First-principles data

Crystal, Space group, Case, Functional, Remark, Result
Au₇Zn₂Ga₂, Imm2, -, MACE-MPA-0 (machine-learned potential), without LO-TO splitting, maximum zone-center phonon frequency (no LO-TO splitting) 166 cm-1
Sc₅Au₄In, P4/mmm, "(101) facet, t_film = 9.9 Å", PBEsol, -, work function 3.82 eV
Ti₅TaIr₂, P-4m2, "neutral antisite titanium on the tantalum sublattice, 32-atom host supercell", r²SCAN, -, average outward relaxation of the first-neighbor shell around the defect -0.010 Å; maximum host-atom displacement 0.017 Å
cubic SrTiO₃, -, "substitutional silicon impurity at the oxygen site, 1 in every 24 substituted", BEEF-vdW, "doubtful: the moment doesn't fit the electron count, so bands are partly filled on this k-mesh", net spin magnetisation per cell 2.233 μ_B; maximum spin magnetic moment on a single atom 0.485 μ_B
LuGaB2O6, R-3, "N substituting for O, 16.7% N", r2SCAN+rVV10, -, net spin magnetisation per cell 1 μ_B; maximum spin magnetic moment on a single atom 0.506 μ_B
Hf3ZrBi2P2, P3m1, "Ta substituting for Zr, 1 in 4", v2-sregTM, -, density of states within about 0.4 eV of the Fermi energy 0.286 states/eV per atom
CuGePS, R3m, "(11-20) facet, t_film = 7.5 Å", HISS, -, electron affinity (EA) 4.59 eV
L12 TaIr₃, -, "(311) facet, t_film = 7.0 Å", HSE06, -, density of states within about 0.2 eV of the Fermi energy 0.620 states/eV per atom
NbCr, Pm-3m, "neutral Cr vacancy, 32-atom cell, Cr-rich", PET-OMat-S (machine-learned potential), -, E_f 1.63 eV
Ca2CuO3, Immm, "Zr substituting for Cu, 20% Zr", TASK, -, density of states within about 0.4 eV of the Fermi energy 0.241 states/eV per atom
MgVRuCo, F-43m, "neutral Co vacancy, 32-atom cell", v2-sregTM, "doubtful: the average over energy may be far from the value at the Fermi level itself, and can even change the other way", density of states within about 0.4 eV of the Fermi energy 0.501 states/eV per atom
HfNbS₂Te₂, P2/m, "two-dimensional crystal, layer count 2", r2SCAN+D3(BJ), -, average nearest-neighbor distance ⟨dNN⟩ 2.604 Å; separation of the outermost nuclei along the surface normal 10.35 Å; average layer spacing d_avg 6.522 Å
TiNi2Ga, P4/mmm, "neutral Ti vacancy, 32-atom cell", vdW-DF2, -, density of states within about 0.4 eV of the Fermi energy 0.785 states/eV per atom
Hf₃MoRu₂, -, "thin (110)-oriented layer, about 11 Å thick, with iridium in place of the outermost ruthenium", HSE06, -, work function 4.33 eV
yuanjiangite (AuSn), -, "substitutional silver impurity at the gold site, doped with 12.5% silver", PBEsol, -, density of states within about 0.4 eV of the Fermi energy 0.368 states/eV per atom
HfGeSe₄, I4₁/a, -, PBEsol, -, density of states within about 0.4 eV of the Fermi energy 0.282 states/eV per atom